HSE06 predicts that Sc$_2$V$_3$O$_8$ (C2/m) has a largest spin moment on one atom of 1.799 μB.
HSE06 predicts that Hg substituting for Ag in AgIBr2 (C2/m) (1 in 8) has a computed widest gap near the Fermi level of 0.369 eV and a computed gap between filled and empty levels of 0.000 eV.
HSE06 gives the (11-20) surface of RbNbCl6 (R-3m) (14.4 Å film) a computed smallest direct gap of 3.278 eV.
MACE-MPA-0 (machine-learned potential) predicts that palladium at the nickel position in Co$_2$NiAg (P4/mmm) (1 in 8) has a substitution energy of -0.1 eV.
vdW-DF-cx predicts that a (10-11)-oriented surface of HfNi$_6$Ge$_6$ (P6/mmm) (7.6 Å film) has a density of states within about 0.2 eV of the Fermi level of 0.796 states/eV per atom.
HSE06 predicts that a (10-10)-oriented surface of Sc$_6$ZnTe$_2$ (P-62m) (20.0 Å film) (remark: doubtful: it includes the strain energy of another functional's geometry) has a surface energy of 0.9 J/m2.
r2SCAN predicts that W$_4$Mo$_5$ (I4/mmm) has a lattice constant a of 9.471 Å and a lattice constant c of 3.162 Å.
optB88-vdW gives ScAuZnAl (F-43m) a density of states within about 0.2 eV of the Fermi level of 0.303 states/eV per atom and a mean Fermi velocity of 7.934 10⁵ m/s.
r2SCAN gives a neutral Sr vacancy (next to 5 Pd and 3 Si) in Sr3Pd3Si (P-1) (28-atom cell, from the pure elements) a formation energy of 2.2 eV.
LDA gives gallium at the aluminum position in antiperovskite Ti$_3$AlC (1 in 8) a density of states within about 0.4 eV of the Fermi level of 0.688 states/eV per atom.
HSE06 predicts that a neutral zirconium-on-hafnium antisite defect in Hf$_3$Zr$_3$NiSb$_2$ (P31m) (27-atom cell, from the pure elements) (remark: doubtful: it includes the strain energy of another functional's geometry) has a formation energy of 0.0 eV.
HSE06 gives a (110)-oriented surface of Ti$_2$FePtSb$_2$ (I-42d) (4.3 Å film) an ionization energy of 4.6 eV.